First-principles data

When antimony-doped SiGe (F-43m) with a dopant concentration of 7.3×10²⁰ atoms/cm³ (3.12% of the silicon replaced) (ordered alloy, periodic array of neutral dopants, at the undoped r2SCAN lattice, no spin-orbit coupling) is calculated with HSE06 on r²SCAN geometries (remark: this method missed its lab check), the εF − εv is 1.295 eV, the electron effective mass from the plasma frequency is 0.363 m0 and the Drude plasma frequency is 1.67 eV.
When ZnO (hexagonal, P63mc) with 2.78% B occupancy on the Zn site (1.2×10²¹ cm⁻³) (periodic array of neutral dopants, at the undoped r2SCAN lattice, no spin-orbit coupling) is calculated with TASK on r²SCAN geometries (remark: the same calculation in HSE06 missed its lab check), the εF − εv is 3.095 eV, the increase in the optical gap ΔEg,opt is 1.168 eV, the electron effective mass from the plasma frequency is 0.470 m0 and the Drude plasma frequency is 1.86 eV.